DFT results

crystal, symmetry, system, functional, result
PbSnSSe, "Pmm2, #25", -, GGA-PBE, modulus of rigidity (Hill average) 16.75 GPa; Young's modulus (Voigt–Reuss–Hill average) 44.14 GPa; Voigt-Reuss-Hill Poisson ratio ν_VRH 0.318
cubic ZrN, -, "neutral zirconium-site vacancy (V(Zr)), 32-atom cell, N-rich", MACE-MPA-0 (machine-learned potential), ΔEf -0.59 eV
Pb2ZrTiO6, "Amm2, #38", -, LDA, calculated bandgap 2.09 eV
Nb6AlAu, "Pm-3, #200", -, PET-MAD-S 1.6 (machine-learned potential), atomic volume 17.7 Å^3/atom